Task: estimate the r²SCAN result for a Ge dangling bond (backed by two Si and one Ge) with N in place of the Ge near the interface of SiO2 on relaxed Si0.5Ge0.5(001) (0.5 Å deep in Si$_{0.5}$Ge$_{0.5}$, measured from interface 2) (remark: one site in one model; the same calculation in HSE06 missed its lab check).
Answer: (0/-1) charge transition level above the VBM of Si$_{0.5}$Ge$_{0.5}$ 0.59 eV

Task: estimate the LAK on r²SCAN geometries result for an In atom (bonded to 5 O; to 6 O without the defect; 2.36 Å from the defect) at an O vacancy (charge 0; the missing O was bonded to 3 In and 1 Ga; nearest metals In at 1.9 Å, In at 2.1 Å, In at 2.4 Å, Ga at 2.4 Å and Ga at 3.7 Å) in amorphous oxide with a metal composition of In:Ga:Zn = 3:2:1 (remark: such values missed their lab check, which had only other elements; a learned potential made the glass; it may ionize in a larger cell).
Answer: ¹¹⁵In nuclear quadrupole coupling constant (C_Q) 225 MHz

Q: What does r²SCAN+rVV10 give for an N atom (bonded to 2 H and C, and to Ir of the surface; donating 2 H bonds to O) of intact adsorbed tBuNH2 on Ir(111) with a quarter monolayer of O adsorbed at fcc hollows in a (2×2) pattern (θ = 0.98 nm⁻²)?
A: The N-H bond distance is 1.02 Å, the N-C bond distance is 1.51 Å, the adsorbate–surface N–Ir bond length is 2.18 Å, the r(H···O) of the shortest donated H-bond is 2.22 Å and the Δz above the uppermost heavy atom of the adsorbate-free surface is 1.0 Å.

Q: What does PBEsol ΔSCF on HSE06 geometries give for a Zr atom (bonded to 7 O at 1.96 to 2.46 Å; 2.7 Å from the defect's centre; 0.9 Å into the amorphous ZrO2 from the interface) at an O vacancy (charge +2; 2.8 Å into the amorphous ZrO2 from the interface) in a stack of a-ZrO$_2$ on a-SiO$_2$ (remark: atoms' shifts narrowly missed their lab check; one small model of the interface; includes a wider rearrangement of the stack; atoms move off their sites)?
A: The Zr 3d core-level shift with respect to the mean binding energy in the interior of a-ZrO$_2$ without the defect is 0.77 eV, the zirconium 3d chemical shift excluding final-state screening, referred to the average photoemission line inside the amorphous ZrO$_2$ film without the defect is 0.66 eV and the screening contribution to the Zr 3d binding-energy shift with respect to the average inside the a-ZrO$_2$ without the defect is 0.11 eV.

Q: What does r²SCAN+rVV10 give for the point defect Ag$_{\mathrm{Hf}}$ in 1T-hafnium disulphide?
A: The Bader charge on Ag for defect charge state q = +1 is 0.68 e, the Bader charge on Ag for defect charge state q = 0 is 0.66 e, the Bader charge on Ag for defect charge state q = -2 is 0.56 e and the Bader charge on Ag for defect charge state q = -3 is 0.47 e.

Task: estimate the HSE result for the (O$_{\mathrm{N}}$ + V$_{\mathrm{B}}$) complex in zinc-blende boron nitride (charge 0, spin 1, about C3v symmetry, nucleus: B with 4 N at 1.56 Å, 2.88 Å from the atom with the most spin, mean of 6 alike) (remark: in a test radical the isotropic part was over 25% off the all-electron value).
Answer: boron-11 hyperfine tensor eigenvalue closest to zero -0.23 MHz, principal ¹¹B hyperfine coupling constant with the second-largest absolute value -1.26 MHz, ¹¹B principal hyperfine component A$_{zz}$ (largest in magnitude) -1.40 MHz and part of the ¹¹B hyperfine constant a$_{iso}$ due to core-electron spin polarization 0.10 MHz

Q: What does harmonic transition-state theory on rev-vdW-DF2 give for HCOOH* dissociation to CHOH* + O* on CH$_2$CHCH$_2$/Mo(110) with 2.7 CH$_2$CHCH$_2$ species/nm² (slab cell with a surface area of 1.12 nm²) (remark: this method missed its lab check on clean surfaces' barriers; any barrier to entering the layer is left out)?
A: The log10(reaction probability per collision from the gas) at 300 °C, site blocking by the layer ignored is 0.0.

Q: What does HSE06 on r²SCAN geometries give for an O atom (bonded to 1 In and 3 Zn; 3.34 Å from the defect) at an O vacancy with one H 3.4 Å away (charge -1; as H on metal; the missing O was bonded to 1 Ga and 2 Zn; the metals nearest to the vacant site are Zn at 1.6 Å, Zn at 1.7 Å, Zn at 2.1 Å, Zn at 2.2 Å and Zn at 3.3 Å) in amorphous oxide with a metal composition of In:Ga:Zn = 1:1:4 (remark: such values missed their lab check; a learned potential made the glass; it may ionize in a larger cell; metals trap two of the electrons, and in HSE06 such forms are almost never as stable as charge +1; includes a lasting rearrangement of the glass)?
A: The electric quadrupole coupling constant C_Q of the O-17 nucleus is 2.52 MHz.

Task: estimate the RPBE on r²SCAN geometries result for the point defect La$_{\mathrm{Sc}}$ in AlSc [Pm$\bar{3}$m, No. 221] (remark: not checked against measurements; may not be converged with the cell's size).
Answer: heat of solution of lanthanum (references: bulk La and bulk Sc) 0.77 eV

Task: estimate the r²SCAN+rVV10 result for the band of the O-H stretch of OH bonded to two Al (the lower in wavenumber of 2 such; one mode per cell) at the reacting site before the step O-H* + SiPh(OMe)3 → O-SiPh(OMe)2* + MeOH on hydroxylated α-Al$_2$O$_3$(0001) with a bridging OH density of 15.3 nm⁻² (1.4 nm² per periodic cell) (remark: not checked against measurements).
Answer: I$_{IR}$ per cell (E ⊥ surface) 7.1 km/mol

Task: estimate the r²SCAN with HSE06 band edges result for the point defect Cd$_{\mathrm{Ge}}$ in α-quartz germanium oxide [P3$_1$21, No. 152] (remark: a further charge may be stable).
Answer: lower end of the stable charge-state range -2 e

Task: estimate the optB88-vdW//rev-vdW-DF2 result for BHCl adsorbed on the Rh (100) facet (remark: the same calculation in rev-vdW-DF2 missed its lab check; some starts fell apart, so it may be short-lived).
Answer: formation energy (gas-phase references: BH$_3$, HCl, H$_2$) -2.67 eV

Q: What does r²SCAN+rVV10//rev-vdW-DF2 give for Ti(N(CH3)2)2Cl2 adsorbed on Al-terminated Al3Ti(110) precovered with 8.6 Cl per nm² (slab cell with a surface area of 1.4 nm²) (remark: the same calculation in rev-vdW-DF2 missed its lab check on clean surfaces; the surface itself rearranges; may include a further rebuilding of the surface; the layer is metastable)?
A: The ΔE$_{ads}$ (negative for stable adsorption) is -0.68 eV.

Q: What does r²SCAN+rVV10 give for a wurtzite Al$_{0.67}$Sc$_{0.33}$N(0001) capacitor with short-circuited Pt(111) electrodes (8 cation planes thick, ordered alloy with zigzag chains of the rarer cation, fcc Pt strained to fit the film, abrupt single-domain model, polarized from bottom to top, with one added H atom in the bottom electrode, one per 55 Å², neutral cell, planes counted from the interface that the polarization points away from) (remark: not checked against measurements)?
A: The out-of-plane polar shift between the cation and anion sublattices at cation layer 7 is 0.51 Å and the out-of-plane polar shift between the cation and anion sublattices at cation layer 8 is 0.56 Å.

Q: What does r²SCAN+rVV10 give for a wurtzite-type Al$_{0.67}$Sc$_{0.33}$N(0001) capacitor with Ir-terminated IrAl(001) electrodes at zero bias (8 cation planes thick, ordered alloy with zigzag chains of the rarer cation, CsCl-type IrAl strained to fit the film, abrupt single-domain model, polarized from bottom to top, with one N moved from the film's outermost layer into the electrode at the bottom interface, one per 83 Å², neutral cell, planes counted from the interface that the polarization points away from) (remark: not checked against measurements; the electrode is strained by up to 5.7%)?
A: The DOS(E$_F$) of cation plane 7 is 0.016 per eV per cation and the DOS(E$_F$) of cation plane 8 is 0.040 per eV per cation.

Q: What does optB88-vdW//rev-vdW-DF2 give for the reaction Co(tmeda)(CH3)Cl* + H* → Co(tmeda)Cl* + CH4* on Co(0001) (tmeda: tetramethylethylenediamine) (remark: this method puts whole depositions too far uphill; a pose with a barely broken bond is lower)?
A: The Δ$_r$E for separately adsorbed species is -0.56 eV.